First-principles data

r2SCAN+rVV10 shifted to the HSE06 gap run on monoclinic Cs4OCl2 [C2/m, monoclinic] finished: refractive index at 589 nm in a direction 46° from the a axis = 1.75, b-axis refractive index at 589 nm = 1.76, refractive index n for 589 nm light polarised at 22° to the c axis = 1.76
r2SCAN run on tetragonal AcNiSi3 [I4mm, tetragonal] finished: formation energy per atom = -0.6 eV atom⁻¹